Simulation summary

a-GaZnO (Ga:Zn = 1:1), O atom (bonded to 1 Ga and 2 Zn; 2.37 Å from the defect) at an O vacancy (charge +2; the missing O was bonded to 2 Ga and 2 Zn; nearest metals Ga at 1.8 Å, Ga at 2.0 Å, Zn at 2.1 Å, Zn at 2.6 Å and Zn at 3.4 Å); DFT (r2SCAN) (remark: such values missed their lab check; a learned potential made the glass); ¹⁷O quadrupole coupling C_Q (eQV_zz/h): 5.04 MHz; asymmetry parameter of the nuclear quadrupole interaction: 0.20
amorphous In-Ga-Zn-O (In:Ga:Zn = 2:3:1), O atom (bonded to 2 Ga and 1 Zn at 1.84 to 2.03 Å), sample 5, generated by quenching, no defect introduced; r2SCAN with semicore states (remark: such values missed their lab check; a learned potential made the glass); ¹⁷O quadrupole coupling C_Q (eQV_zz/h): 6.35 MHz
amorphous In-Ga-Zn-O (In:Ga:Zn = 3:1:1), O atom (bonded to 2 In and 1 Ga; 2.71 Å from the defect) at an O vacancy holding one H (charge -1; as H on metal; the missing O was bonded to 3 In and 1 Zn; nearest metals In at 2.0 Å, Zn at 2.2 Å, In at 2.3 Å, In at 2.3 Å and Ga at 3.0 Å); HSE06 on r2SCAN geometries (remark: such values missed their lab check; a learned potential made the glass; it may ionize in a larger cell; metals trap two of the electrons, and in HSE06 such forms are almost never as stable as charge +1; includes a lasting rearrangement of the glass); ¹⁷O quadrupole coupling C_Q (eQV_zz/h): 4.91 MHz
amorphous In-Zn oxide (In:Zn = 1:1), O atom (bonded to 2 In and 2 Zn at 1.96 to 2.24 Å), defect-free, quenched sample 7; r2SCAN with semicore states (remark: such values missed their lab check; a learned potential made the glass); ¹⁷O quadrupole coupling C_Q (eQV_zz/h): -2.83 MHz
a-GaZnO (Ga:Zn = 1:5), O atom (bonded to 2 Ga and 1 Zn; 2.76 Å from the defect) at interstitial H (charge -1; as a hydroxyl; nearest metals Ga at 2.3 Å, Zn at 2.6 Å, Zn at 2.7 Å, Ga at 2.7 Å and Ga at 3.4 Å); DFT (r2SCAN) (remark: such values missed their lab check; a learned potential made the glass; metals trap two of the electrons, and in HSE06 such forms are almost never as stable as charge +1); ¹⁷O quadrupole coupling C_Q (eQV_zz/h): 5.58 MHz; asymmetry parameter of the nuclear quadrupole interaction: 0.72
a-GaZnO (Ga:Zn = 5:1), O atom (bonded to 3 Ga; 2.52 Å from the defect) at an O vacancy holding one H (charge -1; as H on metal; the missing O was bonded to 3 Ga; nearest metals Ga at 1.9 Å, Ga at 2.0 Å, Ga at 2.5 Å, Ga at 2.9 Å and Zn at 3.0 Å); DFT (r2SCAN) (remark: such values missed their lab check; a learned potential made the glass; metals trap two of the electrons; includes a lasting rearrangement of the glass); ¹⁷O quadrupole coupling C_Q (eQV_zz/h): 5.69 MHz; asymmetry parameter of the nuclear quadrupole interaction: 0.44
a-InZnO (In:Zn = 5:1), O atom (bonded to 3 In at 2.11 Å), sample 5, generated by quenching, no defect introduced; LAK on r2SCAN geometries (remark: such values missed their lab check; a learned potential made the glass); ¹⁷O quadrupole coupling C_Q (eQV_zz/h): 2.90 MHz
amorphous In-Ga-Zn oxide (In:Ga:Zn = 1:1:2), O atom (bonded to 1 Ga and 2 Zn; 2.90 Å from the defect) at an O vacancy holding two H (charge 0; as two H on metals; the missing O was bonded to 1 Ga and 2 Zn; nearest metals Ga at 1.9 Å, Zn at 1.9 Å, Zn at 2.1 Å, Zn at 3.1 Å and Ga at 3.3 Å); HSE06 on r2SCAN geometries (remark: such values missed their lab check; a learned potential made the glass); ¹⁷O quadrupole coupling C_Q (eQV_zz/h): 4.42 MHz
a-InGaO (In:Ga = 1:2), O atom (bonded to 4 In; 3.44 Å from the defect) at an O vacancy (charge +2; the missing O was bonded to 2 In and 1 Ga; nearest metals In at 2.2 Å, In at 2.3 Å, Ga at 2.8 Å, Ga at 3.3 Å and Ga at 3.5 Å); DFT (r2SCAN) (remark: such values missed their lab check; a learned potential made the glass; includes a lasting rearrangement of the glass); ¹⁷O quadrupole coupling C_Q (eQV_zz/h): 4.82 MHz; asymmetry parameter of the nuclear quadrupole interaction: 0.15
amorphous In-Ga-Zn-O (In:Ga:Zn = 2:1:3), O atom (bonded to 2 In and 2 Zn; 3.54 Å from the defect) at interstitial H (charge +1; as a hydroxyl; nearest metals In at 2.4 Å, Zn at 2.4 Å, Zn at 2.5 Å, Zn at 2.6 Å and Zn at 2.7 Å); LAK on r2SCAN geometries (remark: such values missed their lab check; a learned potential made the glass); ¹⁷O quadrupole coupling C_Q (eQV_zz/h): -2.29 MHz
amorphous In-Ga-Zn oxide (In:Ga:Zn = 3:2:1), O atom (bonded to 1 In, 1 Ga and 1 Zn at 1.82 to 2.31 Å), defect-free, quenched sample 5; r2SCAN with semicore states (remark: such values missed their lab check; a learned potential made the glass); ¹⁷O quadrupole coupling C_Q (eQV_zz/h): 4.07 MHz
amorphous In-Zn oxide (In:Zn = 1:5), O atom (bonded to 4 Zn at 1.89 to 2.18 Å), defect-free, quenched sample 4; r2SCAN with semicore states (remark: such values missed their lab check; a learned potential made the glass); ¹⁷O quadrupole coupling C_Q (eQV_zz/h): -2.14 MHz
amorphous In-Ga-Zn-O (In:Ga:Zn = 2:1:2), O atom (bonded to 1 In and 2 Ga; 3.56 Å from the defect) at interstitial H (charge -1; as H on metal; nearest metals Ga at 1.7 Å, In at 1.8 Å, Zn at 3.0 Å, In at 3.0 Å and Zn at 3.1 Å); LAK on r2SCAN geometries (remark: such values missed their lab check; a learned potential made the glass; usually not the lowest form at this charge; includes a lasting rearrangement of the glass); ¹⁷O quadrupole coupling C_Q (eQV_zz/h): 5.20 MHz
a-InGaO (In:Ga = 3:1), O atom (bonded to 4 In; 2.52 Å from the defect) at interstitial H (charge -1; as H on metal; nearest metals In at 1.9 Å, In at 2.0 Å, Ga at 2.7 Å, In at 3.2 Å and In at 3.2 Å); LAK on r2SCAN geometries (remark: such values missed their lab check; a learned potential made the glass; usually not the lowest form at this charge; includes a lasting rearrangement of the glass); ¹⁷O quadrupole coupling C_Q (eQV_zz/h): 2.47 MHz
a-InGaO (In:Ga = 1:1), O atom (neighbours Ga at 1.83 Å (which has 3 O), In at 2.06 Å (6 O), In at 2.10 Å (5 O); 2.4 Å from the defect) at an O vacancy holding one H (charge -1; as H on metal; the missing O was bonded to 1 In and 3 Ga; nearest metals In at 1.5 Å, Ga at 1.7 Å, Ga at 2.1 Å, Ga at 2.7 Å and Ga at 3.0 Å); LAK on r2SCAN geometries (remark: such values missed their lab check; a learned potential made the glass; metals trap two of the electrons, and in HSE06 such forms are almost never as stable as charge +1; includes a lasting rearrangement of the glass; the sign means little, as η is near 1); ¹⁷O quadrupole coupling C_Q (eQV_zz/h): -4.05 MHz; asymmetry parameter of the nuclear quadrupole interaction: 0.79
non-crystalline Ga2O3, O atom (bonded to 3 Ga; 1.97 Å from the defect) at an O vacancy with one H 3.0 Å away (charge -1; as H on metal; the missing O was bonded to 3 Ga; the metals nearest to the vacant site are Ga at 1.0 Å, Ga at 1.8 Å, Ga at 2.5 Å, Ga at 3.0 Å and Ga at 3.2 Å); LAK on r2SCAN geometries (remark: such values missed their lab check; a learned potential made the glass; metals trap two of the electrons; includes a lasting rearrangement of the glass); ¹⁷O quadrupole coupling C_Q (eQV_zz/h): 3.53 MHz